Computed values

| Crystal | Symmetry | Functional | Lowest optical phonon at the zone centre (negative if imaginary) [cm⁻¹] |
|---|---|---|---|
| hexagonal SrPt2Ga3 intermetallic | P6/mmm, #191 | DFT-PBEsol | 33.17 |